Computed values

AgPt2Ga (space group I4/mmm, No. 139), at the lattice parameters of MgPt2Ga by PBEsol → density of states within about 0.2 eV of the Fermi level 0.258 states/eV per atom, mean Fermi velocity 9.744 10⁵ m/s, Drude plasma energy (mean over directions) 7.015 eV, Drude plasma energy (in the basal plane) 6.205 eV, Drude plasma energy (along c) 8.403 eV, resistivity times mean free path, ρλ (mean over directions) 10.67 10⁻¹⁶ Ω m²
Nb2Cu (space group P4/nmm) by MS-PBEl → calculated band gap 0.00 eV
Zr2MoPd (space group P4/mmm, No. 123), at the lattice parameters of Ta2MoPd by r2SCAN → resistivity times mean free path, ρλ (in the basal plane) 13.11 10⁻¹⁶ Ω m², resistivity times mean free path, ρλ (along c) 13.93 10⁻¹⁶ Ω m²
NiCu3 (space group Pm-3m, No. 221) by r2SCAN+rVV10 → volume 11.0 Å³/atom
Ag2GaBSeS3 (space group P1, No. 1) by r2SCAN → volume 19.5 Å³/atom
KLaSSe (space group R3m, No. 160) by r2SCAN → volume 30.8 Å³/atom
LiBiOSe (space group P4/nmm), -1.5% biaxial strain in the (001) plane by MS1 → volume 17.5 Å³/atom
BaCu2InSn (space group I-4m2, No. 119) by PBEsol → formation energy -0.24 eV/atom